DFT results

We ran DD-RSH-CAM on a germanium substitutional on tungsten (Ge_W) in 2H-tungsten disulfide [P63/mmc] and found that its nearest-neighbour distance dNN of Ge (neighbour: S), charge 0 is 2.40 Å, its displacement of Ge from the lattice site in charge state 0 is 0.03 Å, its nearest-neighbour distance dNN of Ge (neighbour: S), charge -1 is 2.38 Å, its displacement of Ge from the lattice site in charge state -1 is 0.08 Å, its nearest-neighbour distance dNN of Ge (neighbour: S), charge -2 is 2.39 Å and its displacement of Ge from the lattice site in charge state -2 is 0.04 Å.
When a germanium substitutional on sulfur (Ge_S) in hexagonal cadmium sulphide is calculated with HSE06, the nearest-neighbour distance dNN of Ge (neighbour: S), charge +4 is 2.45 Å, the displacement of Ge from the lattice site in charge state +4 is 2.03 Å, the nearest-neighbour distance dNN of Ge (neighbour: S), charge +2 is 2.49 Å, the displacement of Ge from the lattice site in charge state +2 is 2.41 Å, the nearest-neighbour distance dNN of Ge (neighbour: Cd), charge +1 is 2.79 Å and the displacement of Ge from the lattice site in charge state +1 is 0.02 Å.